Calculated properties

[ωB97M-V//r2SCAN+rVV10] a-Al₂O₃ with an OH site density of 7.2 sites/nm², reaction C3H9OSi* + H* → C3H10OSi at a full inhibitor layer of (dimethylamino)trimethylsilane (bound by SiMe3(NMe2) + H* → SiC3H9* + C2H7N; 2.7 per nm²), 1.11 nm² periodic slab model (remark: r2SCAN+rVV10 missed its lab check on layers' densities and losses; one patch of a glass that a learned potential made; the slab has a lower form): activation barrier = 0.60 eV, reaction energy (to the adsorbed products) = 0.38 eV, reaction energy (to the separated products) = 1.65 eV, desorption energy of the gaseous product = 1.27 eV
[r2SCAN+rVV10] H-covered GaP(001)-2×2, reaction AsH3(g) + H* → AsH2* + H2(g) (exchange with a surface group; the molecule's H atom bonds to the surface group's H atom, and the rest of the molecule stays on the surface) at a surface P atom, one H on each dimer, 1.18 nm² cell (remark: not checked against measurements): activation barrier (from the adsorbed state) = 1.34 eV, transition-state energy (relative to the separated reactants) = 1.07 eV, reverse barrier (from the adsorbed products) = 0.69 eV, overall barrier (largest rise from any state to a later one, desorption included) = 1.34 eV
[RPBE//r2SCAN+rVV10] β-Si₃N₄(0001) slab capped with 6.0 NH₂/nm² and 6.0 NH/nm², etch step (*N)2(*NH)ZrF + H2O(g) → (*N)2ZrF(OH)···*NH2 (H2O adding across the Zr-N back bond (to *NH); Zr in place of the reacting Si atom; the site also has a dative bond to *NH), lateral cell size: 1.50 nm² (remark: r2SCAN+rVV10 missed its lab check on barriers): activation barrier (from the adsorbed state) = 0.47 eV, transition-state energy (relative to the separated reactants) = 0.46 eV, reverse barrier = 0.81 eV
[r2SCAN+rVV10] hydroxylated bixbyite In₂O₃(111) surface with a bridging OH density of 3.4 nm⁻², reaction O-H* + Hf(NEtMe)4 → O-Hf(NEtMe)3* + HNEtMe (first ligand exchange), 1.78 nm² simulation cell (remark: this method missed its lab check on barriers; a barrierless path may exist): activation barrier (from the adsorbed state) = 0.11 eV, transition-state energy (relative to the separated reactants) = -1.90 eV, reverse barrier (from the adsorbed products) = 0.20 eV, overall barrier (largest rise from any state to a later one, desorption included) = 1.17 eV
[rev-vdW-DF2//r2SCAN+rVV10] 2×1-reconstructed Si(001) with rebonded SB steps and no spectator adsorbates, reaction CH3* + H* → CH4(g) (recombinative desorption) at two neighbouring rebonded atoms at a step's foot (Si-CH3 and Si-H), 4.73 nm² simulation cell (remark: r2SCAN+rVV10 missed its lab check on barriers; a structure isn't fully relaxed; its electronic state is in doubt; the steps were kept buckled, though a level form with spins is lower in some methods): activation barrier = 2.84 eV
[r2SCAN+rVV10] clean Ru(0001) surface, reaction WF6 → WF5* + F*, 1.01 nm² periodic slab model (remark: this method missed its lab check on barriers; a higher saddle may lie on the way): activation barrier (from the adsorbed state) = 0.03 eV, transition-state energy (relative to the separated reactants) = -1.26 eV
[r2SCAN+rVV10] bare W(110), reaction BuCHCH2 → C6H11* + H* (by C-H scission; BuCHCH2 = 1-hexene), 1.13 nm² cell (remark: this method missed its lab check on barriers): activation barrier (from the adsorbed state) = 0.28 eV, transition-state energy (relative to the separated reactants) = -2.22 eV
[ωB97M-V//r2SCAN+rVV10] hydroxylated wurtzite ZnO(0001), with 5.6 bridging OH per nm², reaction aniline → NHPh* + H* (by N-H scission), 1.08 nm² cell (remark: r2SCAN+rVV10 missed its lab check on barriers; includes a rearrangement of the surface; the polar slab has an unscreened field): activation barrier (from the adsorbed state) = 0.53 eV